We ran r²SCAN+rVV10 on Ca3Mg2RuO3 (P4/nmm) (remark: the magnetic order is undecided) and found that its magnetic moment is 0.03 μB per atom.
When Be20PoS19 (I-4) is calculated with DFT (r2SCAN), the density is 2.78 g/cm³, the energy above competing phases is 30 meV/atom and the cohesive energy is 4.49 eV/atom.